First-principles data

- NiCu$_{3}$ in R-3m: r2SCAN meta-GGA ρλ figure of merit along the worst transport axis 9.27 ×10⁻¹⁶ Ω m², transport spin polarization P$_{t}$ 20 %
- C$_{10}$H$_{11}$F$_{4}$N$_{3}$O$_{6}$ in C2: r2SCAN+rVV10 electron effective mass m* 24.00 mₑ
- Li$_{2}$TiN$_{2}$ in P-3m1: r2SCAN shifted to the HSE06 gap calculated onset energy in excess of the band gap E$_{g}$ 0.70 eV, optical absorption edge at 10 μm⁻¹ (direct transitions only) 2.68 eV, linear absorption coefficient (direct transitions, 589 nm) 0.00 per μm, maximum theoretical PV efficiency for a 0.5-micrometer-thick absorber (direct absorption only) 7.3 %
- Cr$_{2}$VS$_{4}$ in C2/m: r2SCAN meta-GGA n(Cr 3d) per atom summed over filled states 4.8, Cr 3d-band center vs. VBM (occupied states) -2.90 eV, n(V 3d) per atom summed over filled states 3.8, V 3d-band center vs. VBM (occupied states) -1.63 eV, n(S 3p) per atom summed over filled states 4.7, S 3p-band center vs. VBM (occupied states) -3.98 eV
- LaY2Cu4Ga2 in C2/m: r2SCAN meta-GGA plasma energy 3.62 eV, √⟨v_F²⟩ 3.61 ×10⁵ m/s, figure of merit ρ$_{0λ}$ 14.9 ×10⁻¹⁶ Ω m², smallest intraband plasma frequency 2.88 eV, largest intraband plasma frequency 4.44 eV, ρλ product along the best axis 11.3 ×10⁻¹⁶ Ω m²
- HfCo2SiB in I4mm: r2SCAN meta-GGA size of the Co NMR quadrupolar coupling C$_{Q}$ 9.29 MHz, max. NQR freq. (Co) 1.93 MHz, principal EFG component V$_{zz}$ at the Si site 0.58 ×10²¹ V/m², electric field gradient asymmetry η at the silicon nucleus 0.00, principal EFG component V$_{zz}$ at the B site 0.31 ×10²¹ V/m², electric field gradient asymmetry η at the boron nucleus 0.00
- HgTi$_{2}$I$_{6}$ in C2/m: r2SCAN+U+rVV10 m(Ti) 0.97 Bohr magnetons
- ZrNb$_{2}$Co in P2$_{1}$/m: r2SCAN meta-GGA total magnetic moment per atom 0.00 μ_B/atom
- CsNH$_{2}$SO$_{3}$ in Pnma: r2SCAN meta-GGA E$_{hull}$ 86 meV atom⁻¹, atomization energy per atom 3.93 eV atom⁻¹, crystal density 3.16 g/cm3
- RbCrW$_{2}$O$_{8}$ in P-3m1: r2SCAN+U separation of the two highest valence bands in the VBM spin channel 0.05 eV
- Rb in Fddd: r2SCAN meta-GGA n(Rb 4p) per atom summed over filled states 6.0, occupied Rb 4p band center relative to the Fermi level -13.78 eV
- Bi$_{2}$PoO$_{4}$Se in P4/mmm: r2SCAN meta-GGA calculated direct band gap with SOC 1.24 eV
- ordered Zr$_{2}$In$_{0.5}$Al$_{0.5}$ in C2/m: r2SCAN meta-GGA elastic stiffness constant C$_{46}$ -5.1 GPa
- DyFeSi in P4/nmm: r2SCAN meta-GGA largest local spin moment inside an atomic sphere, neglecting 4f moments 2.34 Bohr magnetons
- Ti2Fe3Sn in P63/mmc: r2SCAN meta-GGA average atomic basin volume of titanium from Bader analysis 11.8 Å3, average atomic basin volume of iron from Bader analysis 15.0 Å3, average atomic basin volume of tin from Bader analysis 21.1 Å3
- La3Mn2Sb3O14 in R-3m: r2SCAN+U average QTAIM charge of La 2.19 e, average QTAIM charge of Mn 1.56 e, average QTAIM charge of Sb 3.07 e, average QTAIM charge of O -1.35 e
- Hf$_{5}$Al in Cmmm: r2SCAN meta-GGA plasma energy 3.26 eV, √⟨v_F²⟩ 2.96 ×10⁵ m/s, figure of merit ρ$_{0λ}$ 14.6 ×10⁻¹⁶ Ω m², smallest intraband plasma frequency 3.17 eV, largest intraband plasma frequency 3.37 eV, ρλ product along the best axis 12.8 ×10⁻¹⁶ Ω m²
- C$_{11}$H$_{11}$N$_{3}$O in P2$_{1}$: HSE06 hybrid DFT calculated smallest direct band-gap energy E$_{g}$,dir 3.10 eV, calculated band gap including spin-orbit coupling 3.09 eV
- TiPd5Sb in P4/mmm: r2SCAN meta-GGA ρλ figure of merit along the worst transport axis 69.2 ×10⁻¹⁶ Ω m²
- PdAu$_{2}$Al$_{6}$ in Immm: r2SCAN meta-GGA reflectance at a wavelength of 450 nm 22 %, reflectance at a wavelength of 550 nm 68 %, reflectance at a wavelength of 633 nm 88 %, reflectance at a wavelength of 650 nm 89 %
- NiPt$_{2}$Se$_{6}$ in C2/m: r2SCAN+rVV10 total solar absorptance of an opaque surface 54 %, light transmittance τ$_{v}$ of a 10 nm layer 25 %, width of the photon-energy range with hyperbolic dispersion 0.00 eV, mean imaginary part of the interband dielectric function from 800 to 2500 nm 12
- C26H19N3O6 in C2: HSE06 hybrid DFT calculated smallest direct band-gap energy E$_{g}$,dir 3.15 eV, calculated band gap including spin-orbit coupling 3.15 eV
- V$_{5}$Mo$_{7}$ in C2/m: r2SCAN meta-GGA elastic stiffness constant C$_{11}$ 358 GPa, elastic stiffness constant C$_{12}$ 148 GPa, elastic stiffness constant C$_{13}$ 221 GPa, elastic stiffness constant C$_{22}$ 429 GPa, elastic stiffness constant C$_{23}$ 150 GPa, elastic stiffness constant C$_{33}$ 348 GPa
- TbScGe in I4/mmm: r2SCAN meta-GGA principal EFG component V$_{zz}$ at the Sc site -1.09 ×10²¹ V/m², electric field gradient asymmetry η at the scandium nucleus 0.01, size of the Sc NMR quadrupolar coupling C$_{Q}$ 5.80 MHz, max. NQR freq. (Sc) 1.24 MHz, principal EFG component V$_{zz}$ at the Ge site -0.97 ×10²¹ V/m², electric field gradient asymmetry η at the germanium nucleus 0.00